Calculated properties

| Crystal | Case | Method | Remark | lg(k_des/s⁻¹) at T = 200 °C | lg(k_des/s⁻¹) at T = 300 °C | lg(k_des/s⁻¹) at T = 400 °C |
|---|---|---|---|---|---|---|
| Ni(iPr-amd)2 adsorbed on Al-terminated Ni2Al3(10-11) | iPr-amd: N,N'-diisopropylacetamidinate | detailed balance with unit sticking on r2SCAN+rVV10//rev-vdW-DF2 | the same calculation in rev-vdW-DF2 missed its lab check on binding energies; some starts fell apart, so it may be short-lived | -32.9 | -23.2 | -16.4 |